LAK on r2SCAN geometries run on amorphous In-Ga oxide (In:Ga = 3:1), In atom (bonded to 5 O; to 6 O without the defect; 2.26 Å from the defect) at an O vacancy (charge +2; the missing O was bonded to 3 In; nearest metals In at 2.3 Å, In at 2.4 Å, In at 2.5 Å, In at 2.8 Å and Ga at 3.7 Å) (remark: such values missed their lab check, which had only other elements; a learned potential made the glass) finished: QCC C_Q for In-115 = 246 MHz
r2SCAN+rVV10 on rev-vdW-DF2 geometries run on clean (001) surface of monoclinic HfO2, ordered monolayer of the carboxylic acid C9H18O2 (R-COOH → RCOO* + H*, R = octyl, H* on a surface anion) (remark: this kind of calculation missed its lab check; at one density or more, includes a rearrangement of the surface) finished: grafting density that minimizes the energy per molecule (candidates 2.53 and 3.79) = 2.53 molecules/nm²
r2SCAN+rVV10 run on wurtzite AlN with Be on 4.17% of the cation sites and O on 4.17% of the anion sites, zero external stress, single Al46Be2N46O2 SQS cell, concerted ferroelectric switching via layered hexagonal geometry (remark: not checked against measurements) finished: polarization switching barrier = 227.1 meV per formula unit, ΔE(reversed − initial), same dopant site occupancy = 0.8 meV per formula unit, switched charge density along c divided by two (Ps) = 134.4 μC/cm2
CCSD(T)//ωB97X-D3(BJ) run on gas-phase dissociative electron attachment e⁻ + OSiMe3 → Si(O)Me2⁻ + CH3, parent molecule: trimethylsiloxyl radical (remark: not checked against measurements) finished: thermochemical threshold at 0 K = 0.64 eV
r2SCAN ΔSCF on HSE06 geometries run on all-amorphous HfO2-on-SiO2 stack, Si atom (bonded to 3 O at 1.60 to 1.65 Å and 1 Si at 2.58 Å; 1.4 Å from the defect's centre; 3.3 Å into the amorphous SiO2 from the interface) at an O vacancy (charge 0; 3.1 Å into the amorphous SiO2 from the interface) in a stack (remark: atoms' shifts narrowly missed their lab check; one small model of the interface; the frozen core made Si's shifts 12% too large in test molecules) finished: Si 2p core-level shift (CLS) referenced to the same atom in the defect-free cell = -0.64 eV
HSE06 run on aluminum atom replacing molybdenum in a free-standing 2H-MoS2 monolayer (remark: such values missed their lab check) finished: E(-1/0) - E_VBM = 1.26 eV, E_CBM - E(-1/0) = 0.96 eV, charge-state transition energy E(0/-1) on the absolute vacuum scale = -5.11 eV
DD-RSH-CAM run on greenockite (CdS), point defect Cr(Cd) (remark: this method missed its lab check on levels) finished: zero-phonon energy for electron capture at a centre of charge +1 = 2.01 eV, lattice reorganization energy λ (e⁻ capture, initial q = +1) = 0.57 eV, mean energy of the phonons coupled to electron capture by a center of charge +1 = 37 meV, lower bound to the Huang-Rhys S factor for electron capture at a centre in charge state +1 = 15.4, classical NMP barrier (e⁻ capture, initial charge state +1) = 0.92 eV, PL peak position for radiative electron capture by the +1 charge state = 1.44 eV
ωB97M-V//ωB97X-D3(BJ) run on gas-phase dissociative ionization e⁻ + SnMe2(CF3) → SnMe(CF3) + CH3⁺ + 2 e⁻ (remark: not checked against measurements) finished: thermochemical threshold at 0 K = 11.35 eV